With HSE06, we obtain for an O vacancy holding two H in amorphous In-Ga-Zn oxide (In:Ga:Zn = 3:1:2) (remark: a learned potential made the glass; not checked against measurements; in r2SCAN it would probably ionise first at some sites; a larger cell would probably lower r2SCAN's barrier at most sites) a site-to-site SD of min. single-hop barrier (2 metal-bound H → H2, charge 0) of 0.18 eV.

Calculations on HfCp2Me2 adsorbed on amorphous SiO2 with 4.1 OH per nm² (adsorbed without dissociation, 0.69/nm²) with r2SCAN+rVV10 (remark: this method missed its lab check; one small patch, and a learned potential made the glass; the surface is metastable, as it has a lower form) yield a ΔE_ads (negative means binding) of -1.18 eV.

Calculations on the reaction Hf(N(CH3)2)2(NH3)* → Hf(N(CH3)2)2(NH2)* + H* on Hf/N-terminated HfN(100) with RPBE//rev-vdW-DF2 (remark: the program warned about an electronic state; the barrier may be too low, as DFT didn't follow the whole path) yield a reaction barrier measured from the adsorbed reactant of 0.56 eV.

Calculations on the reaction [C4H10O3P]* + Mo(cht)(CO)3 → [C4H10O3P]Mo(cht)(CO)2* + CO (Mo(cht)(CO)3 = tricarbonyl(cycloheptatriene)molybdenum) at a full inhibitor layer of butylphosphonic acid (bound by BuPO3H2 → PC4H10O3* + ½ H2; 5.9 per nm²) on bare molybdenum(110) (surface cell area 1.54 nm²) with r2SCAN+rVV10 (remark: not checked against measurements; from a constrained structure, not a true saddle) yield an apparent barrier (transition state vs. separated reactants) of 6.72 eV and an energy barrier with respect to the adsorbed state of 7.21 eV.

Calculations on wurtzite AlN with La on 16.7% of the cation sites ((0001) film at +1% biaxial strain, one quasi-random Al40La8N48 cell, single domain) with PBEsol (remark: the same calculation in r2SCAN+rVV10 missed its lab check) yield an effective d33 of a film clamped by its substrate, along the film normal of 5.55 pm/V.

Calculations on an isolated Y⁰–Sb⁰ atom pair (lowest-energy state found, μ > 0 for Sb(δ+) polarity) with scalar-relativistic r2SCAN yield a dipole moment μ at an interatomic distance of 0.3 Å of -2.80 D, a dipole moment μ at an interatomic distance of 0.35 Å of -2.30 D, a dipole moment μ at an interatomic distance of 0.4 Å of -2.59 D, a dipole moment μ at an interatomic distance of 0.45 Å of -0.68 D, a dipole moment μ at an interatomic distance of 0.5 Å of -3.48 D and a dipole moment μ at an interatomic distance of 0.6 Å of -4.51 D.

Calculations on an extra Ge atom in amorphous TaN (relaxed from the largest voids, mean over sites) with r2SCAN (remark: this method missed its lab check; a learned potential made the glass; the glass settled further at some sites; some hops don't start from their lowest state; single hops understate the barrier to diffusion) yield a minimum single-hop barrier of 2.77 eV and a saddle-point solution energy of the lowest-barrier hop vs. bulk Ge of 4.16 eV.

With r2SCAN+rVV10, we obtain for GeCl4 on unpassivated CoSi2(111), Si-Co-Si trilayer-terminated (adsorbed without dissociation, 0.91/nm²) (remark: at best metastable, as a reacted form is lower in r2SCAN+rVV10) a sum of the net atomic Bader charges over the adsorbate of -0.05 e and an adsorbate-induced work function change of -0.10 eV.

With r2SCAN + Boltzmann transport with electron-phonon scattering, we obtain for D022 NbNi3 (remark: this method missed its lab check on Hall coefficients for a constant mean free path) a 295 K ordinary Hall coeff. (low field, B along a, − for electrons, + for holes) of 1.79 ×10⁻¹⁰ m³/C, a low-field ordinary Hall coefficient RH at 295 K for B ∥ c of 2.17 ×10⁻¹⁰ m³/C, a directionally averaged low-field Hall coefficient R0 at T = 295 K of 1.92 ×10⁻¹⁰ m³/C and a phonon-limited μH at 295 K (from directional averages) of 18 cm²/(V s).

With ωB97M-V//r2SCAN+rVV10, we obtain for the reaction O-H* + MoO2Cl2 → O-MoO2Cl* + HCl on 4H-SiC(0001) with 1 ML of OH (one atop each surface Si) (surface cell area 0.98 nm²) (remark: r2SCAN+rVV10 missed its lab check on barriers; a higher saddle may lie on the way; a lower path may exist; on the hexagonally stacked one of this polytype's two terraces) an apparent barrier (transition state vs. separated reactants) of 0.42 eV.

Calculations on the reaction Mo(N(CH3)2)(NH)* → Mo(HN(CH3)2)N* on Mo/N-terminated β-Mo2N(001) with harmonic transition-state theory on RPBE//rev-vdW-DF2 (remark: the program warned about an electronic state) yield a common logarithm of the rate constant of the back reaction in s⁻¹ at 300 °C of 4.0.

Calculations on gaseous PH⁺ (doublet, cation of: phosphorus monohydride) with ωB97X-D3(BJ) yield a q_Hirshfeld(P) of 0.91 e, a q_Hirshfeld(H) of 0.10 e, an integrated spin density on the P atom (Hirshfeld partitioning) of 0.97 and an integrated spin density on the H atom (Hirshfeld partitioning) of 0.03.